Calculated properties

Task: estimate the RPBE result for B2H6 adsorbed on bare NiAl(110) (coverage 1.08 per nm², intact) (remark: partly dissociated, with a bond stretched by over 18%; at best metastable, as a reacted form is lower in r2SCAN+rVV10).
Answer: shortest bond from adsorbate H to surface Ni 1.56 Å